Simulation summary

strained Si(111) (+1%) functionalized with ⅔ monolayer of I and ⅓ monolayer of H | DFT (PBEsol) | E$_{grafting}$ -0.447 eV per site